OH/H-terminated Si(100)-(2×1) (one of each per dimer, all OH on the same side of the dimer row), bis(ethylcyclopentadienyl)ruthenium adsorbed on a full inhibitor layer of (dimethylamino)trimethylsilane (bound by SiMe3(NMe2) + H* → SiC3H9* + C2H7N; 3.4 per nm²), lateral cell area: 1.18 nm² | transition-state theory on rev-vdW-DF2//r2SCAN+rVV10 (remark: not checked against measurements; crowded by its periodic images; with estimated vibrations) | decadic logarithm of the molecular desorption rate constant in s⁻¹ at 150 °C 12.4
a-HfO2 with an OH site density of 6.7 sites/nm², tricarbonyl(trimethylenemethane)ruthenium adsorbed on a full inhibitor layer of acetic acid (bound by AcOH + OH* → C2H3O2* + H2O; 6.7 per nm²), less one molecule per cell,, lateral cell area: 1.19 nm² | transition-state theory on optB88-vdW//r2SCAN+rVV10 (remark: not checked against measurements; one patch of a glass that a learned potential made; with estimated vibrations) | decadic logarithm of the molecular desorption rate constant in s⁻¹ at 150 °C 10.6 | decadic logarithm of the molecular desorption rate constant in s⁻¹ at 250 °C 12.0 | decadic logarithm of the molecular desorption rate constant in s⁻¹ at 350 °C 12.8
native oxide of Co metal (wurtzite CoO(0001) model, 5.7 bridging OH groups per nm²), H2 adsorbed, lateral cell area: 1.40 nm² | transition-state theory on optB88-vdW//r2SCAN+rVV10 (remark: not checked against measurements; this method nearly closes the oxide's gap) | decadic logarithm of the molecular desorption rate constant in s⁻¹ at 350 °C 13.1 | decadic logarithm of the molecular desorption rate constant in s⁻¹ at 450 °C 13.1
a-Al2O3 with an OH site density of 7.2 sites/nm², MoCl5 adsorbed on a full inhibitor layer of hexanethiol (bound by HexSH + OH* → C6H13S* + H2O; 4.5 per nm²), lateral cell area: 1.11 nm² | transition-state theory on r2SCAN+rVV10 (remark: not checked against measurements; one patch of a glass that a learned potential made; the adsorbed precursor has a lower state, perhaps behind a barrier; the slab has a lower form; with estimated vibrations) | decadic logarithm of the molecular desorption rate constant in s⁻¹ at 250 °C 12.6
(0001)-oriented 4H-SiC whose topmost Si atoms each carry one OH, tetrakis(dimethylamido)hafnium adsorbed, lateral cell area: 0.98 nm² | transition-state theory on optB88-vdW//r2SCAN+rVV10 (remark: not checked against measurements; on the hexagonally stacked one of this polytype's two terraces) | decadic logarithm of the molecular desorption rate constant in s⁻¹ at 150 °C 10.3 | decadic logarithm of the molecular desorption rate constant in s⁻¹ at 250 °C 12.6
bare W(110), tetrakis(tert-butoxo)hafnium adsorbed on a full inhibitor layer of pyridine (bound by pyridine → C5H4N* + ½ H2; 4.7 per nm²), 1.48 nm² cell | transition-state theory on rev-vdW-DF2//r2SCAN+rVV10 (remark: not checked against measurements; with estimated vibrations) | decadic logarithm of the molecular desorption rate constant in s⁻¹ at 150 °C 12.8
amorphous Si3N4 surface with 4.3 NH2 nm⁻² and 4.3 NH nm⁻², tetrakis(dimethylamido)hafnium adsorbed on a full inhibitor layer of trichloro(propyl)silane (bound by Si(nPr)Cl3 + H* → SiC3H7Cl2* + HCl; 2.6 per nm²), less one molecule per cell,, lateral cell area: 1.16 nm² | transition-state theory on optB88-vdW//r2SCAN+rVV10 (remark: not checked against measurements; a better pose may have been missed; one patch of a glass that a learned potential made; the slab has a lower form; with estimated vibrations) | decadic logarithm of the molecular desorption rate constant in s⁻¹ at 150 °C 10.1 | decadic logarithm of the molecular desorption rate constant in s⁻¹ at 250 °C 11.8 | decadic logarithm of the molecular desorption rate constant in s⁻¹ at 350 °C 13.0
F-terminated amorphous SiO2 (4.1 F nm⁻²), (cyclopentadienyl)tris(dimethylamido)hafnium adsorbed, lateral cell area: 1.45 nm² | transition-state theory on optB88-vdW//r2SCAN+rVV10 (remark: not checked against measurements; one patch of a glass that a learned potential made; the slab has a lower form) | decadic logarithm of the molecular desorption rate constant in s⁻¹ at 150 °C 11.9
hydroxylated ZrO2(-111) in the monoclinic phase, with 4.5 bridging OH/nm², H2 adsorbed on a full inhibitor layer of aniline (bound by aniline + OH* → C6H6N* + H2O; 2.3 per nm²), lateral cell area: 1.33 nm² | transition-state theory on ωB97M-V//r2SCAN+rVV10 (remark: r2SCAN+rVV10 missed its lab check on layers' densities and losses) | decadic logarithm of the molecular desorption rate constant in s⁻¹ at 150 °C 12.9 | decadic logarithm of the molecular desorption rate constant in s⁻¹ at 250 °C 12.9 | decadic logarithm of the molecular desorption rate constant in s⁻¹ at 350 °C 12.9 | decadic logarithm of the molecular desorption rate constant in s⁻¹ at 450 °C 12.9
clean (111) surface of copper, tetrakis(dimethylamido)hafnium adsorbed on a full inhibitor layer of benzotriazole (bound by benzotriazole → C6H4N3* + ½ H2; 4.7 per nm²), less one molecule per cell,, lateral cell area: 1.48 nm² | transition-state theory on optB88-vdW//r2SCAN+rVV10 (remark: not checked against measurements; with estimated vibrations) | decadic logarithm of the molecular desorption rate constant in s⁻¹ at 150 °C 9.8 | decadic logarithm of the molecular desorption rate constant in s⁻¹ at 250 °C 11.6 | decadic logarithm of the molecular desorption rate constant in s⁻¹ at 350 °C 12.8
clean (0001) surface of ruthenium, tetrakis(dimethylamido)hafnium adsorbed on a full inhibitor layer of ethanethiol (bound by EtSH → C2H5S* + ½ H2; 6.3 per nm²), less one molecule per cell,, lateral cell area: 1.57 nm² | transition-state theory on r2SCAN+rVV10 (remark: not checked against measurements; with estimated vibrations) | decadic logarithm of the molecular desorption rate constant in s⁻¹ at 150 °C 12.6
clean (110) surface of molybdenum, Mo(CO)6 adsorbed on a full inhibitor layer of butyl(dimethylamino)dimethylsilane (bound by SiMe2(nBu)(NMe2) → SiC8H20N* + ½ H2; 2.0 per nm²), less one molecule per cell,, lateral cell area: 1.54 nm² | transition-state theory on optB88-vdW//r2SCAN+rVV10 (remark: not checked against measurements; with estimated vibrations) | decadic logarithm of the molecular desorption rate constant in s⁻¹ at 150 °C 11.6
amorphous Ta2O5 with 4.7 OH per nm², H2 adsorbed on a full inhibitor layer of bis(dimethylamino)dimethylsilane (bound by SiMe2(NMe2)2 + H* → SiC4H12N* + C2H7N; 3.1 per nm²), 1.27 nm² cell | transition-state theory on HSE06-D3(BJ)//r2SCAN+rVV10 (remark: r2SCAN+rVV10 missed its lab check on layers' densities and losses; one patch of a glass that a learned potential made; the slab has a lower form) | decadic logarithm of the molecular desorption rate constant in s⁻¹ at 150 °C 11.9 | decadic logarithm of the molecular desorption rate constant in s⁻¹ at 250 °C 11.8 | decadic logarithm of the molecular desorption rate constant in s⁻¹ at 350 °C 11.7 | decadic logarithm of the molecular desorption rate constant in s⁻¹ at 450 °C 11.6
a-TiO2 with an OH site density of 4.1 sites/nm², tricarbonyl(trimethylenemethane)ruthenium adsorbed on a full inhibitor layer of butylphosphonic acid (bound by BuPO3H2 + OH* → PC4H10O3* + H2O; 3.4 per nm²), less one molecule per cell,, lateral cell area: 1.46 nm² | transition-state theory on HSE06-D3(BJ)//r2SCAN+rVV10 (remark: not checked against measurements; a better pose may have been missed; one patch of a glass that a learned potential made; the reference layer relaxed to a lower form; with estimated vibrations) | decadic logarithm of the molecular desorption rate constant in s⁻¹ at 150 °C 12.2
bare TiN(100), W(CO)6 adsorbed on a full inhibitor layer of butanethiol (bound by BuSH → C4H9S* + ½ H2; 5.6 per nm²), 1.78 nm² cell | transition-state theory on optB88-vdW//r2SCAN+rVV10 (remark: not checked against measurements; its electronic state is in doubt; the reference layer relaxed to a lower form; with estimated vibrations) | decadic logarithm of the molecular desorption rate constant in s⁻¹ at 150 °C 12.8
dimerized (100) face of Si0.5Ge0.5 (2×1 reconstruction, every dimer atom singly Cl-terminated), PCl3 adsorbed, lateral cell area: 1.22 nm² | transition-state theory on HSE06-D3(BJ)//r2SCAN+rVV10 (remark: not checked against measurements; one random arrangement of the alloy) | decadic logarithm of the molecular desorption rate constant in s⁻¹ at 150 °C 12.6
amorphous MoO3, OH coverage 4.1 nm⁻² (native MoOx model), MoF6 adsorbed, lateral cell area: 1.46 nm² | transition-state theory on r2SCAN+rVV10 (remark: not checked against measurements; one patch of a glass that a learned potential made) | decadic logarithm of the molecular desorption rate constant in s⁻¹ at 150 °C 12.7
Cu2O(100) model of the Cu native oxide, with 5.6 bridging OH sites per nm², tetrakis(dimethylamido)hafnium adsorbed on a full inhibitor layer of 3-hexyne (bound by hexyne + H* → C6H11*; 2.8 per nm²), lateral cell area: 1.43 nm² | transition-state theory on optB88-vdW//r2SCAN+rVV10 (remark: not checked against measurements; with estimated vibrations) | decadic logarithm of the molecular desorption rate constant in s⁻¹ at 150 °C 11.1 | decadic logarithm of the molecular desorption rate constant in s⁻¹ at 250 °C 12.7